Simulation summary

We ran B2GP-PLYP-D3(BJ)//ωB97X-D3(BJ) on the gas-phase dissociative electron attachment e⁻ + PdCp(allyl) → PdCp⁻ (rearranged) + allyl (remark: not checked against measurements) and found that its thermochemical threshold energy at 0 K is 1.84 eV. When electron-impact cracking of AlHF$_2$ gas to AlHF⁺ + F + 2e⁻ is calculated with B2GP-PLYP-D3(BJ)//ωB97X-D3(BJ) (remark: not checked against measurements), the thermochemical threshold energy at 0 K is 14.46 eV. We ran ωB97M-V//ωB97X-D3(BJ) on the gas-phase dissociative electron attachment e⁻ + ScFCl2 → ScFCl + Cl⁻ (remark: not checked against measurements) and found that its thermochemical threshold energy at 0 K is 1.59 eV. When the gas-phase dissociative electron attachment e⁻ + Ir(hfac)(cod) → Ir(cod) + hfac⁻ (cod: 1,5-cyclooctadiene, hfac: hexafluoroacetylacetonato) is calculated with r2SCAN-D4//ωB97X-D3(BJ) (remark: not checked against measurements), the thermochemical threshold energy at 0 K is 1.47 eV. We ran ωB97M-V//ωB97X-D3(BJ) on electron-impact cracking of PdOF gas to PdO⁺ + F + 2e⁻ (remark: not checked against measurements) and found that its thermochemical threshold energy at 0 K is 12.50 eV. We ran CCSD(T)//ωB97X-D3(BJ) on the gas-phase dissociative electron attachment e⁻ + NHSiMe3 → SiMe3⁻ + NH (parent molecule: trimethylsilylaminyl radical) (remark: not checked against measurements) and found that its thermochemical threshold energy at 0 K is 2.98 eV. When the gas-phase dissociative electron attachment e⁻ + Si(vinyl)Cl2 → Si(vinyl)Cl + Cl⁻ is calculated with ωB97M-V//ωB97X-D3(BJ) (remark: not checked against measurements), the thermochemical threshold energy at 0 K is -0.47 eV. We ran CCSD(T)//ωB97X-D3(BJ) on the reaction MoO$_2$ClBr(g) + e⁻ → MoO$_2$Br⁻(g) + Cl(g) (remark: not checked against measurements; some of this molecule's thresholds have a large triples correction; a ground state's spin is unsure) and found that its thermochemical threshold energy at 0 K is 1.70 eV. We ran PBE0-D3(BJ)//ωB97X-D3(BJ) on the gas-phase dissociative ionization e⁻ + SnCl3(OSiMe3) → SnCl3 + OSiMe3⁺ (rearranged) + 2 e⁻ (remark: not checked against measurements) and found that its thermochemical threshold energy at 0 K is 9.73 eV. When the TeI + H⁺ + 2e⁻ channel in the electron ionization of gas-phase TeHI is calculated with CCSD(T)//ωB97X-D3(BJ) (remark: not checked against measurements), the thermochemical threshold energy at 0 K is 16.11 eV. When the gas-phase ion-pair formation e⁻ + IrMe(CO)2 → IrMe(CO)⁻ + CO⁺ + e⁻ is calculated with B2GP-PLYP-D3(BJ)//ωB97X-D3(BJ) (remark: not checked against measurements), the thermochemical threshold energy at 0 K is 13.94 eV. We ran PBE0-D3(BJ)//ωB97X-D3(BJ) on the gas-phase ion-pair formation e⁻ + SnMeBr2 → SnBr2⁻ + CH3⁺ + e⁻ (remark: not checked against measurements) and found that its thermochemical threshold energy at 0 K is 9.29 eV.